| Crystal | Method | Nearest-neighbour distance to Mo at the preferred adsorption site [Å] | h<sub>ad</sub> at the global-minimum site (zero at the clean surface's outermost atom) [Å] | QTAIM (Bader) charge at the minimum-energy site [e] | Magnitude of the Hirshfeld atomic spin population N↑ − N↓ of the adatom at the minimum-energy site [Bohr magnetons] |
|---|---|---|---|---|---|
| V/β-Mo<sub>2</sub>N(001) (single adatom, clean surface) | rev-vdW-DF2 | 2.45 | 0.99 | 0.34 | 0.00 |